{"compound": "Ge2SbAsTe5", "space_group": "P3m1", "system": "substitutional silicon on the germanium site (site 2 of 2), 1 in 8", "method": "rev-vdW-DF2", "computed energy of the lowest unoccupied state relative to the highest occupied state [eV]": 0.134}
{"compound": "Ga4Al2P5N", "space_group": "C2", "system": "substitutional germanium on the gallium site (next to 1 N and 3 P), 25% Ge", "method": "r2SCAN+D3(BJ)+SOC", "computed energy of the lowest unoccupied state relative to the highest occupied state [eV]": 0.000}
{"compound": "ordered In0.25Ga0.75Sb", "space_group": "P-43m", "method": "r2SCAN", "computed energy of the lowest unoccupied state relative to the highest occupied state [eV]": 0.105}
{"compound": "TiSn2S6", "space_group": "P-3m1", "system": "substitutional vanadium on the titanium site, 1 in 4", "method": "vdW-DF2", "computed energy of the lowest unoccupied state relative to the highest occupied state [eV]": 0.000}
{"compound": "ScGe2SbTe5", "space_group": "P3m1", "system": "neutral tellurium antisite on the antimony site, 36-atom cell", "method": "LDA", "computed energy of the lowest unoccupied state relative to the highest occupied state [eV]": 0.000}
{"compound": "ReSTe", "space_group": "I-4m2", "system": "neutral tellurium monovacancy, 24-atom cell", "method": "HSEsol", "computed energy of the lowest unoccupied state relative to the highest occupied state [eV]": 0.000}
{"compound": "ordered WS0.5Se1.5", "space_group": "P3m1", "system": "neutral tungsten monovacancy (next to 3 S and 3 Se), 24-atom cell", "method": "LDA", "computed energy of the lowest unoccupied state relative to the highest occupied state [eV]": 0.000}
{"compound": "SnSSe", "space_group": "P3m1", "system": "Br substituting for S (site 1 of 5), 20% Br", "method": "r2SCAN+D3(BJ)", "computed energy of the lowest unoccupied state relative to the highest occupied state [eV]": 0.000}
{"compound": "ordered InP0.6As0.4", "space_group": "Cm", "system": "substitutional antimony on the arsenic site (site 2 of 2), 1 in 6", "method": "PBEsol", "computed energy of the lowest unoccupied state relative to the highest occupied state [eV]": 0.000}
{"compound": "2H-molybdenum(IV) selenide", "space_group": "P6_3/mmc", "system": "neutral molybdenum monovacancy, 24-atom cell", "method": "vdW-DF-cx", "computed energy of the lowest unoccupied state relative to the highest occupied state [eV]": 0.000}
{"compound": "RuSe2 (ruthenium diselenide)", "space_group": "Pnnm", "system": "substitutional iodine on the selenium site, 25% I", "method": "optB88-vdW", "computed energy of the lowest unoccupied state relative to the highest occupied state [eV]": 0.000}
{"compound": "ordered Mg0.25Cd0.5Zn0.25O", "space_group": "P3m1", "system": "neutral zinc self-interstitial, 32-atom cell", "method": "PBEsol", "computed energy of the lowest unoccupied state relative to the highest occupied state [eV]": 0.000}